Computed values

With PBEsol+DMFT, we obtain for a (101) film of NbIr (thickness ≈ 9 Å, Mn substituted for the outermost Nb) a largest lasting moment of a d shell in the paramagnet of 3.701 μB and a largest instantaneous moment of a d shell of 3.838 μB.
Calculations on hexagonal WRh3 (P63/mmc, #194) with PBEsol+DMFT yield a largest lasting moment of a d shell in the paramagnet of 0.078 μB and a largest instantaneous moment of a d shell of 1.278 μB.
Calculations on a neutral vacancy on the O sublattice (VO) (site 3 of 8) in monoclinic NbTi3O8 (Cm, #8) (36 atoms per supercell) with PBEsol+DMFT yield a largest lasting moment of a d shell in the paramagnet of 0.185 μB and a largest instantaneous moment of a d shell of 1.425 μB.
With PBEsol+DMFT, we obtain for the (001) orthorhombic Rh2B surface (Pnnm, #58) (4.7 Å slab) a largest lasting moment of a d shell in the paramagnet of 0.321 μB, a largest instantaneous moment of a d shell of 1.290 μB and a mass enhancement of the quasiparticles of 1.472.
With PBEsol+DMFT, we obtain for hexagonal Ni7Cu2 (P-62m, #189) a largest lasting moment of a d shell in the paramagnet of 0.340 μB and a largest instantaneous moment of a d shell of 1.040 μB.
With PBEsol+DMFT, we obtain for hexagonal V2FePt6 (P-62m, #189) (remark: not the ground state) a largest lasting moment of a d shell in the paramagnet of 2.218 μB and a largest instantaneous moment of a d shell of 2.616 μB.
Calculations on tetragonal Zr5NiPt2 (P-4m2, #115) with PBEsol+DMFT yield a largest lasting moment of a d shell in the paramagnet of 0.074 μB, a largest instantaneous moment of a d shell of 1.053 μB and a mass enhancement of the quasiparticles of 1.055.
With PBEsol+DMFT, we obtain for tetragonal CoPd3 (I4/mmm, #139) a largest lasting moment of a d shell in the paramagnet of 1.911 μB and a largest instantaneous moment of a d shell of 2.006 μB.
With PBEsol+DMFT, we obtain for the (001) monoclinic LiFePb2O6 surface (C2/c, #15) (8.5 Å slab) (remark: not the ground state) a largest lasting moment of a d shell in the paramagnet of 3.789 μB and a largest instantaneous moment of a d shell of 3.914 μB.
With PBEsol+DMFT, we obtain for substitutional Mg on the Ti site (MgTi) (next to 1 Al, 12 Fe and 3 Ti) in trigonal Ti3Fe8Al (P3m1, #156) (substitution level 1/9) a largest lasting moment of a d shell in the paramagnet of 1.063 μB and a largest instantaneous moment of a d shell of 2.042 μB.
With PBEsol+DMFT, we obtain for Zr substituting for Nb in Li3LaNb4O12 (Im-3) (1 in 8) a largest lasting moment of a d shell in the paramagnet of 0.138 μB and a largest instantaneous moment of a d shell of 1.418 μB.
With PBEsol+DMFT, we obtain for triclinic PtNiS4 (P-1, #2) a largest lasting moment of a d shell in the paramagnet of 0.102 μB, a largest instantaneous moment of a d shell of 1.119 μB and a mass enhancement of the quasiparticles of 1.121.
Calculations on a neutral Al-on-Ti antisite in ZrTi2Al5 (C2/m) (32-atom cell) with PBEsol+DMFT yield a largest lasting moment of a d shell in the paramagnet of 0.264 μB and a largest instantaneous moment of a d shell of 1.655 μB.
Calculations on the (101) surface of TiVAs (P4/nmm) (9.5 Å film) with PBEsol+DMFT yield a largest lasting moment of a d shell in the paramagnet of 0.621 μB, a largest instantaneous moment of a d shell of 2.046 μB and a mass enhancement of the quasiparticles of 1.404.
Calculations on substitutional Na on the Cr site (NaCr) in rock-salt chromium mononitride (substitution level 1/16) with PBEsol+DMFT (remark: not the ground state) yield a largest lasting moment of a d shell in the paramagnet of 2.505 μB and a largest instantaneous moment of a d shell of 2.813 μB.
Calculations on the (11-20) trigonal CsFeGaF6 surface (P312, #149) (5.4 Å slab) with PBEsol+DMFT yield a largest lasting moment of a d shell in the paramagnet of 3.919 μB and a largest instantaneous moment of a d shell of 3.929 μB.